Simulation summary

crystal; symmetry; functional; result
Ag2CuTaTe4; P-42m; r2SCAN; "phononic thermal conductivity κph parallel to the crystallographic a axis at room temperature from the BTE at the r2SCAN level 2.37 W/(m K); κph(300 K) parallel to b from the Peierls–Boltzmann equation at the r²SCAN level 2.37 W/(m K); lattice contribution to the c-axis thermal conductivity at room temperature from Boltzmann transport theory at the r2SCAN level 3.26 W/(m K); cutoff MFP giving half of the total lattice thermal conductivity at room temperature by the BTE with the r2SCAN meta-GGA 123.8 nm; r2SCAN-BTE orientationally averaged lattice thermal conductivity at room temperature in the isotopically pure limit 2.68 W/(m K); relative weight of four-phonon processes in the scattering of heat-conducting phonons at room temperature (r2SCAN Boltzmann transport) 16.3 %"
CuIn2PS2; I-4m2; r2SCAN with independent particles and HSE06's gap; "variation of the optical absorption onset with polarisation 0.07 eV; IPA optical dielectric constant 8.44; theoretical maximum solar cell efficiency for a film 500 nm thick 29.2 %; abs. coeff. (589 nm) 7.60 per μm"
Ti5CuGa3; #193; PBEsol; theoretical band gap 0.00 eV
Fe9Ga2O12; #2; r2SCAN+U; bulk modulus B0 171 GPa